Calculated properties

* scandium iron germanide (Sc3Fe4Ge4) in Immm: DFT (r2SCAN) volume 16 Å³/atom